Calculated properties

formula, symmetry, system, theory, remark, result
monoclinic V3TaHf2C4, C2, -, r²SCAN+D3(BJ), -, ΔHf -0.77 eV per atom
tetragonal Y2SiSe, P4/mmm, on the lattice of Sc2SiSe, MS2, -, calculated Eg 0.00 eV
trigonal Bi2SrO6, P-31m, -, PET-OMat-S (machine-learned potential), -, average κL at 300 K 4.573 W/m·K; lattice thermal conductivity perpendicular to the c axis at 300 K 5.447 W/m·K; phonon thermal conductivity along the c-axis at 300 K 2.825 W/m·K; average lattice thermal conductivity of the isotopically pure crystal at 300 K 4.580 W/m·K
IrPdO4, Cmmm, -, SevenNet-0 (machine-learned potential), -, bulk modulus K 205 GPa
rhombohedral SnCdK2Cl6, R-3, -, r²SCAN, -, atomic volume 29.5 Å3/atom
monoclinic Ni2AlCu3O6, C2/m, -, PET-OMat-S (machine-learned potential), -, polycrystalline shear wave velocity 3.139 km/s; Debye temperature derived from elastic moduli 473.8 K
orthorhombic CGe5Si2, Pmm2, -, PBEsol, without LO-TO splitting, highest phonon wavenumber at q = 0 (without LO–TO splitting) 576 1/cm
orthorhombic Mg2CdS2Se, Cmc21, -, PET-OMAD-S (machine-learned potential), without LO-TO splitting, highest phonon wavenumber at q = 0 (without LO–TO splitting) 341 1/cm